Calculated properties

rock-salt NaCl (Fm-3m, no. 225)
functional: PBEsol
Γ-point frequency of the computational cell's topmost phonon branch: 171.1 1/cm

In₂Ga₂AsP₃ (R3m, no. 160)
functional: PET-OMat-S (machine-learned potential)
Γ-point frequency of the computational cell's topmost phonon branch: 436.1 1/cm
alloy formation enthalpy from the R-3m parent compounds InGaP₂ and InGaAs₂: 3.226 meV atom⁻¹

CsNbO₃ (R3m, no. 160)
functional: PBEsol
Γ-point frequency of the computational cell's topmost phonon branch: 809.7 1/cm

NaLi3Be2Te3S (Cm)
functional: PBEsol
Γ-point frequency of the computational cell's topmost phonon branch: 547.3 1/cm

FeO₂ (P4₂nm, no. 102), +1.6% uniaxial strain along [100], other dimensions held
functional: r²SCAN
Γ-point frequency of the computational cell's topmost phonon branch: 687.3 1/cm
largest on-site spin moment: 2.819 μ_B
strain energy Es: 25.86 meV atom⁻¹
uniaxial stress σ (positive in tension): -16.01 GPa

RuAlCl₆ (R-3m, no. 166), -2% uniaxial strain along [0001]
functional: r2SCAN+rVV10
remark: not the ground state; doubtful: the run may have ended in a false, metastable or unconverged electronic or spin state
Γ-point frequency of the computational cell's topmost phonon branch: 493.4 1/cm

La₂GaCu₃O₆ (C2/m, no. 12)
functional: MACE-MPA-0+D3(BJ) (machine-learned potential)
Γ-point frequency of the computational cell's topmost phonon branch: 662.4 1/cm

Lu₄O₄HF₃ (Pm, no. 6)
functional: r²SCAN
Γ-point frequency of the computational cell's topmost phonon branch: 1029 1/cm
alloy formation enthalpy from the R-3m parent compounds LuOH and LuOF: 7.138 meV atom⁻¹

RbIF (I4/mmm)
functional: r²SCAN
Γ-point frequency of the computational cell's topmost phonon branch: 261.5 1/cm

MgBeZnTe₃ (Imm2, no. 44)
functional: HSE06
Γ-point frequency of the computational cell's topmost phonon branch: 457.1 1/cm

GeSi₃ (C2/m, no. 12)
functional: GFN1-xTB (tight binding)
Γ-point frequency of the computational cell's topmost phonon branch: 442.4 1/cm

C₃Si₅ (I-42m, no. 121)
functional: SevenNet-0 (machine-learned potential)
Γ-point frequency of the computational cell's topmost phonon branch: 650.2 1/cm

Al₄S₂Te₃Se (P1, no. 1)
functional: r²SCAN
Γ-point frequency of the computational cell's topmost phonon branch: 480.9 1/cm
alloy formation enthalpy from the Imm2 parent compounds Al₂SSe₂ and Al₂STe₂: 9.837 meV atom⁻¹

CaSb₂O₆ (C2/m, no. 12)
functional: PBEsol
Γ-point frequency of the computational cell's topmost phonon branch: 757.0 1/cm

Ca₃VO₄ (Cmmm, no. 65)
functional: HSE06
remark: not the ground state
Γ-point frequency of the computational cell's topmost phonon branch: 517.6 1/cm
largest on-site spin moment: 2.478 μ_B

SrCaRh3Mg (R3m)
functional: PET-OMat-S (machine-learned potential)
Γ-point frequency of the computational cell's topmost phonon branch: 308.6 1/cm
alloy formation enthalpy from the R-3m parent compounds Ca₂Rh₃Mg and Sr₂Rh₃Mg: 7.660 meV atom⁻¹

FrCdI₃ (Pm-3m, no. 221)
functional: LDA+SOC
Γ-point frequency of the computational cell's topmost phonon branch: 124.7 1/cm
Hill-averaged Poisson ratio: 0.310
longitudinal acoustic velocity (polycrystalline average): 2.659 km/s
polycrystalline shear wave velocity: 1.396 km/s
Debye temperature from elastic constants: 136.8 K

Cs2RbKClF3 (Pm)
functional: r²SCAN
Γ-point frequency of the computational cell's topmost phonon branch: 212.2 1/cm
alloy formation enthalpy from the P2/m parent compounds Cs₂RbKF₄ and Cs₂RbKCl₄: 50.11 meV atom⁻¹

FeB-type ZrGe
functional: PET-MAD-S 1.6 (machine-learned potential)
Γ-point frequency of the computational cell's topmost phonon branch: 237.3 1/cm

Y₂GaN₃ (Immm, no. 71)
functional: r²SCAN
Γ-point frequency of the computational cell's topmost phonon branch: 617.9 1/cm

Ba₃GeS₂O₃ (R3m, no. 160)
functional: MACE-MPA-0 (machine-learned potential)
Γ-point frequency of the computational cell's topmost phonon branch: 636.8 1/cm

KInW₂O₈ (P-3m1, no. 164)
functional: r²SCAN
Γ-point frequency of the computational cell's topmost phonon branch: 1018 1/cm

BiPS (P1, no. 1)
functional: PET-MAD-S 1.6+D3(BJ) (machine-learned potential)
remark: doubtful: the cells may differ in a second way, such as a distortion that only some of them made, so their differences needn't come from the stated change
Γ-point frequency of the computational cell's topmost phonon branch: 446.6 1/cm

Mg₃O₂Se (Cc, no. 9)
functional: HSE06
Γ-point frequency of the computational cell's topmost phonon branch: 546.1 1/cm